Computed values

Task: estimate the GLLB-SC result for monoclinic MgZnSe2 [Cm].
Answer: average electron effective mass 0.19 mₑ